CoTa₂ (No. 140) / DFT (r2SCAN) / calculated E_gap 0.00 eV [experiment: band gap = 0 eV (C16, a metal, no gap)]